First-principles data

Calculations on CdIn2SiAs4 [I-42m] with Boltzmann equation in r²SCAN+rVV10 yield a share of the lattice thermal conductivity that is tunnelling between modes at 300 K by the Boltzmann equation in r2SCAN of 0.96 %, a ratio of the best direction's lattice thermal conductivity to the worst's at 300 K by the Boltzmann equation in r2SCAN of 1.14, a lattice thermal conductivity in its worst direction at 300 K by the Boltzmann equation in r2SCAN of 7.89 W/(m K), a mean width of the phonons, as a share of their frequency, at 300 K by the Boltzmann equation in r2SCAN of 0.95 % and a mean lattice thermal conductivity at 300 K by the Boltzmann equation in r2SCAN of 8.62 W/(m K). Calculations on magnesium thioindate (MgIn<sub>2</sub>S<sub>4</sub>) [Fd-3m] with Boltzmann equation in r²SCAN+rVV10 yield a share of the lattice thermal conductivity that is tunnelling between modes at 300 K by the Boltzmann equation in r2SCAN of 5.92 %, a ratio of the best direction's lattice thermal conductivity to the worst's at 300 K by the Boltzmann equation in r2SCAN of 1.00, a lattice thermal conductivity in its worst direction at 300 K by the Boltzmann equation in r2SCAN of 7.03 W/(m K), a mean width of the phonons, as a share of their frequency, at 300 K by the Boltzmann equation in r2SCAN of 1.99 %, a mean lattice thermal conductivity at 300 K by the Boltzmann equation in r2SCAN of 7.03 W/(m K) and a mean lattice thermal conductivity in r2SCAN with dispersion forces at 300 K in grains of 20 nm of 1.82 W/(m K). Calculations on P2S3 [P21/c] with Boltzmann equation in r²SCAN+rVV10 yield a share of the lattice thermal conductivity that is tunnelling between modes at 300 K by the Boltzmann equation in r2SCAN of 3.12 %, a ratio of the best direction's lattice thermal conductivity to the worst's at 300 K by the Boltzmann equation in r2SCAN of 10.01, a lattice thermal conductivity in r2SCAN with dispersion forces at 300 K in the worst direction of 1.02 W/(m K), a mean width of the phonons, as a share of their frequency, in r2SCAN with dispersion forces at 300 K of 1.0 % and a mean lattice thermal conductivity at 300 K by the Boltzmann equation in r2SCAN of 5.12 W/(m K). Calculations on half-Heusler LiGaSi with Boltzmann equation in r²SCAN yield a share of the lattice thermal conductivity that is tunnelling between modes at 300 K by the Boltzmann equation in r2SCAN of 0.95 %, a ratio of the best direction's lattice thermal conductivity to the worst's at 300 K by the Boltzmann equation in r2SCAN of 1.00, a lattice thermal conductivity in its worst direction at 300 K by the Boltzmann equation in r2SCAN of 12.06 W/(m K), a mean width of the phonons, as a share of their frequency, at 300 K by the Boltzmann equation in r2SCAN of 1.94 % and a mean lattice thermal conductivity at 300 K by the Boltzmann equation in r2SCAN of 12.06 W/(m K). With Boltzmann equation in r²SCAN, we obtain for Hg<sub>3</sub>BeSe<sub>4</sub> [P-43m] a share of the lattice thermal conductivity that is tunnelling between modes at 300 K by the Boltzmann equation in r2SCAN of 16.73 %, a ratio of the best direction's lattice thermal conductivity to the worst's at 300 K by the Boltzmann equation in r2SCAN of 1.00, a lattice thermal conductivity in its worst direction at 300 K by the Boltzmann equation in r2SCAN of 0.86 W/(m K), a mean width of the phonons, as a share of their frequency, at 300 K by the Boltzmann equation in r2SCAN of 7.68 % and a mean lattice thermal conductivity in r2SCAN at 300 K of 0.86 W/(m K). With Boltzmann equation in r²SCAN, we obtain for CuGeAsS [R3m] a share of the lattice thermal conductivity that is tunnelling between modes at 300 K by the Boltzmann equation in r2SCAN of 0.55 % and a mean width of the phonons, as a share of their frequency, at 300 K by the Boltzmann equation in r2SCAN of 1.36 %. With Boltzmann equation in r²SCAN+rVV10, we obtain for Ba<sub>3</sub>Al<sub>3</sub>P<sub>5</sub> [R-3c] a share of the lattice thermal conductivity that is tunnelling between modes at 300 K by the Boltzmann equation in r2SCAN of 15.62 %, a ratio of the lattice thermal conductivity in r2SCAN with dispersion forces at 300 K in the best direction to that in the worst of 1.28, a lattice thermal conductivity in r2SCAN with dispersion forces at 300 K in the worst direction of 1.27 W/(m K), a mean width of the phonons, as a share of their frequency, in r2SCAN with dispersion forces at 300 K of 1.8 % and a mean lattice thermal conductivity at 300 K by the Boltzmann equation in r2SCAN of 1.39 W/(m K). Calculations on La2SnSe [I41/amd] with Boltzmann equation in r²SCAN yield a share of the lattice thermal conductivity that is tunnelling between modes at 300 K by the Boltzmann equation in r2SCAN of 2.03 % and a mean width of the phonons, as a share of their frequency, in r2SCAN at 300 K of 0.7 %. With Boltzmann equation in r²SCAN, we obtain for Ga<sub>8</sub>O<sub>5</sub>(BO<sub>4</sub>)(BO<sub>3</sub>)<sub>3</sub> [Cm] a share of the lattice thermal conductivity that is tunnelling between modes at 300 K by the Boltzmann equation in r2SCAN of 7.95 %, a ratio of the best direction's lattice thermal conductivity to the worst's at 300 K by the Boltzmann equation in r2SCAN of 1.82, a lattice thermal conductivity in its worst direction at 300 K by the Boltzmann equation in r2SCAN of 3.98 W/(m K), a mean width of the phonons, as a share of their frequency, at 300 K by the Boltzmann equation in r2SCAN of 1.55 % and a mean lattice thermal conductivity in r2SCAN at 300 K of 5.33 W/(m K). With Boltzmann equation in r²SCAN, we obtain for sulvanite-type copper tantalum sulfide a share of the lattice thermal conductivity that is tunnelling between modes at 300 K by the Boltzmann equation in r2SCAN of 1.91 %, a ratio of the best direction's lattice thermal conductivity to the worst's at 300 K by the Boltzmann equation in r2SCAN of 1.00, a lattice thermal conductivity in its worst direction at 300 K by the Boltzmann equation in r2SCAN of 4.93 W/(m K), a mean width of the phonons, as a share of their frequency, at 300 K by the Boltzmann equation in r2SCAN of 2.38 % and a mean lattice thermal conductivity in r2SCAN at 300 K of 4.93 W/(m K). With Boltzmann equation in r²SCAN+rVV10, we obtain for ordered ZnSnSb<sub>0.5</sub>P<sub>1.5</sub> [C2] a share of the lattice thermal conductivity that is tunnelling between modes at 300 K by the Boltzmann equation in r2SCAN of 0.00 %, a ratio of the lattice thermal conductivity in r2SCAN with dispersion forces at 300 K in the best direction to that in the worst of 1.15, a lattice thermal conductivity in r2SCAN with dispersion forces at 300 K in the worst direction of 17.46 W/(m K), a mean width of the phonons, as a share of their frequency, in r2SCAN with dispersion forces at 300 K of 0.5 % and a mean lattice thermal conductivity at 300 K by the Boltzmann equation in r2SCAN of 18.38 W/(m K). Calculations on MgMnTi2O6 [R3] with Boltzmann equation in r²SCAN yield a share of the lattice thermal conductivity that is tunnelling between modes at 300 K by the Boltzmann equation in r2SCAN of 6.14 % and a mean width of the phonons, as a share of their frequency, at 300 K by the Boltzmann equation in r2SCAN of 2.22 %.